First-principles data

hybrid DFT (HSE06) run on Ag4Ta3NbO12 (Im-3m) (remark: doubtful: the cell and its end members may not have kept one structure) finished: formation energy referenced to the Pm-3m phases of AgTaO3 and AgNbO3 = 0.265 meV per atom